Calculated properties

hydroxylated α-Al2O3(0001) with 15.3 bridging OH/nm², reaction O-H* + B2H6 → O-B2H5* + H2 (first ligand exchange), 1.37 nm² cell | RPBE//r2SCAN+rVV10 (remark: not checked against measurements) | adsorption energy before reaction (negative if bound): 0.11 eV | reaction energy (from the separated reactants to the separated products, at the best site found): -0.33 eV